Computed values

We ran PBEsol on the (101) surface plane of tetragonal Ba2RhPdGa (P4/nmm, no. 129) (d_slab = 8.5 Å) and found that its E_surf is 0.74 J/m^2.

When the (11-20) surface plane of rhombohedral RuNi2Cu (R3m, no. 160) (d_slab = 6.4 Å) is calculated with r2SCAN, the E_surf is 2.29 J/m^2.